Computed values

[py-sc-fermi, on r²SCAN's energies with HSE06's band edges] strontium tungsten oxide (Sr5W3O14) (Cc) (remark: or more): log10 of the dissolved n-type dopant concentration (atoms/cm³) = 20.9
[py-sc-fermi, on r²SCAN+rVV10's energies with HSE06's band edges] spinel CdIn2O4 (Fd-3m): log10 of the dissolved n-type dopant concentration (atoms/cm³) = 19.1